formula  space group  system  theory  remark  result
ordered K$_{0.5}$Rb$_{1.5}$NiO$_2$  Amm2, #38  ε$_{biax}$ = -2.4% in the (001) plane  PBE  -  maximum local spin moment 1.182 μB; elastic strain energy 3.631 meV/atom; mean in-plane stress σ$_∥$ (positive = tensile) -1.095 GPa
Na4Ag2Co3O6  C2/c  -  r2SCAN  -  maximum local spin moment 2.560 μB
Ti$_4$Cu$_5$Ni  P4/mmm, #123  -  PBE  doubtful  maximum local spin moment 0.597 μB
Rb4CrPtF12  R-3m  -  HSE06  -  maximum local spin moment 1.733 μB
maricite NaMnPO4  Pnma  -0.5% biaxial strain in the (100) plane  PBEsol  not the ground state  maximum local spin moment 4.068 μB; elastic strain energy 0.224 meV/atom; mean in-plane stress σ$_∥$ (positive = tensile) -0.652 GPa
spinel MnIn$_2$O$_4$  -  +1.5% equibiaxial strain in (001), other strain components zero  AM05+U  -  maximum local spin moment 4.603 μB
CuZn5O6  P3m1  -  PBEsol  -  maximum local spin moment 0.237 μB
Cs2AgCoF6  Fm-3m  -  HSE06  -  maximum local spin moment 3.251 μB
LiMgVO$_4$  Cmcm, #63  -  PBE+U  -  maximum local spin moment 0.000 μB
KTiHf$_2$O$_6$  Amm2, #38  -  PBEsol  -  maximum local spin moment 0.871 μB
TiVI$_6$  P$\bar{3}$1m, #162  under uniaxial strain of +0.5% in the [0001] direction  r²SCAN+rVV10  -  maximum local spin moment 2.354 μB
Ba$_2$FeTaO$_6$  Fm$\bar{3}$m, #225  -  PBE  -  maximum local spin moment 3.994 μB